Simulation summary

Formula & Symmetry & Functional & Remark & Result \\
\hline
GaZn2AgS4 & I-42m, tetragonal & r2SCAN & - & mass per unit volume 4.42 g/cc; energy relative to competing phases 10 meV per atom; crystal binding energy relative to isolated atoms 3.34 eV atom⁻¹ \\
Ag2CdSiS4 & I-4 & r2SCAN & - & bulk modulus B 62 GPa \\
TbCrO4 & I41/a & Meep, on r2SCAN+U with the gap of HSE06 & - & extinction ratio of the wire-grid polariser at a wavelength of 193 nm 29.2 dB; pass-axis transmittance of the wire grid at 193 nm 27 % \\
KLa2NbO6 & C2/m & Boltzmann equation in the hybrid HSE06 & - & relative coherence contribution to the lattice thermal conductivity at 300 K (BTE, HSE06) 13.17 %; highest-to-lowest directional ratio of lattice thermal conductivity κ_l at 300 K obtained by solving the BTE with HSE06 1.61; smallest eigenvalue of κ_lat (HSE06, phonon BTE, T = 300 K) 2.53 W/m·K; average phonon linewidth-to-frequency ratio at 300 K from the Boltzmann transport equation with HSE06 2.62 %; Tr(κ_ph)/3 at 300 K at the HSE06 level 3.34 W/m·K \\
ZnTi3N & Cmcm, orthorhombic & isotropic Eliashberg theory in r2SCAN & - & r2SCAN-based isotropic Migdal–Eliashberg critical temperature corrected for spin-orbit interaction where applicable 0.3 K \\
ScBi3O6 & R-3, rhombohedral & HSE06 & - & maximum phonon frequency ω_max at Γ (HSE06, no NAC) 648 cm⁻¹; band strength A of the most intense infrared absorption with the HSE06 hybrid functional 1670 km/mol per formula unit; HSE06 total integrated infrared absorption intensity per unit volume 65.25 km/mol per Å³; fraction of the total IR intensity in the strongest line (HSE06) 16 % \\
Ba3GeO5 (301) & I4/mcm, tetragonal & r2SCAN & perhaps lowered by a distortion & E_surf 0.86 J m-2 \\
LaMn6Ge6 & Cmmm & r2SCAN & - & largest site-resolved magnetic moment 3.54 Bohr magnetons; magnetization 0.00 T; unsigned degree of spin polarisation at E_F 0.00 %; E(lowest non-FM order) − E(FM) -20 meV per magnetic atom \\